DFT results

Within MACE-MPA-0+D3(BJ) (machine-learned potential), triclinic In3Ga3P2Sb3As (space group P1, No. 1) is found to have a mean atomic volume of 27.5 Å³ per atom.

Mg2Pd2Ag3Au9 (space group C2) was studied in PET-OMat-S (machine-learned potential), where its mean atomic volume equals 17.5 Å³ per atom.

Within PET-OMat-S (machine-learned potential), HfNbCS (space group P-6m2) is found to have a mean atomic volume of 14.4 Å³ per atom.

Within PET-OMAD-S (machine-learned potential), trigonal La3BiS2 (space group P-3m1, No. 164) is found to have a mean atomic volume of 28.0 Å³ per atom.

trigonal Ba3TaNbTiO9 (space group P3m1, No. 156) was studied in SG4, where its mean atomic volume equals 13.2 Å³ per atom.

Within MACE-MPA-0 (machine-learned potential), monoclinic BaSr4Ca8 (space group C2/m, No. 12) is found to have a mean atomic volume of 47.5 Å³ per atom.

tetragonal Nb2Au12ZnNi (space group I4/mmm, No. 139) was studied in r²SCAN, where its mean atomic volume equals 17.0 Å³ per atom.

Cs2SnCl2I2 (space group I4/mmm) was studied in PBEsol, where its mean atomic volume equals 41.1 Å³ per atom.

tetragonal U2Sb2BiAs (space group P-4m2, No. 115) was studied in PBEsol, where its mean atomic volume equals 25.1 Å³ per atom.

Within vdW-DF-cx, MgZnGa2Al2O8 (space group Imm2) is found to have a mean atomic volume of 10.2 Å³ per atom.

Within r²SCAN, triclinic Cr5NiS8 (space group P-1, No. 2) (remark: not the ground state; doubtful) is found to have a mean atomic volume of 16.8 Å³ per atom.

monoclinic La6Pd3PtGe4 (space group C2, No. 5) was studied in r²SCAN, where its mean atomic volume equals 25.5 Å³ per atom.

MgPdGa (space group Pnma) was studied in PET-MAD-S 1.6 (machine-learned potential), where its mean atomic volume equals 16.6 Å³ per atom.

Within PET-MAD-S 1.6 (machine-learned potential), Cu21Si2Ge (space group Immm) is found to have a mean atomic volume of 11.7 Å³ per atom.

Within PBEsol, Pb2Si (space group Fm-3m) is found to have a mean atomic volume of 28.6 Å³ per atom.

Within PET-OMAD-S (machine-learned potential), orthorhombic Cu2Zn3 (space group Fdd2, No. 43) is found to have a mean atomic volume of 12.6 Å³ per atom.